First-principles data

Task: estimate the PBEsol result for a neutral Ag vacancy (site 2 of 4) in Ag7Cu2 (C2/m) (36-atom cell).
Answer: density of states within about 0.4 eV of the Fermi level 0.295 states/eV per atom

Task: estimate the MS-B86bl result for HfCoNiZn intermetallic (No. 216).
Answer: density of states within about 0.4 eV of the Fermi level 0.686 states/eV per atom

Q: What does SOGGA11 give for P substituting for C (next to 6 V) in NbVC (P3m1) (1 in 12)?
A: The density of states within about 0.4 eV of the Fermi level is 0.644 states/eV per atom.

Task: estimate the PBEsol result for a platinum atom occupying a palladium lattice site in WPdNi6 intermetallic (No. 123) (1 out of 4).
Answer: density of states within about 0.4 eV of the Fermi level 1.071 states/eV per atom

Q: What does r2SCAN give for a titanium atom occupying a scandium lattice site (8-fold site) in Sc4PtZn2Ga intermetallic (No. 166) (1 out of 16)?
A: The density of states within about 0.4 eV of the Fermi level is 0.520 states/eV per atom.

Task: estimate the HSE06 result for the lutetium palladium silicide LuPd2Si2 (No. 139).
Answer: density of states within about 0.4 eV of the Fermi level 0.385 states/eV per atom

Task: estimate the r2SCAN+rVV10 result for MgLaAg2 intermetallic (No. 194).
Answer: density of states within about 0.4 eV of the Fermi level 0.696 states/eV per atom

Task: estimate the r2SCAN+SOC result for the neutral boron interstitial in calcium palladium phosphide CaPd2P2 (No. 10) (30-atom supercell).
Answer: density of states within about 0.4 eV of the Fermi level 0.300 states/eV per atom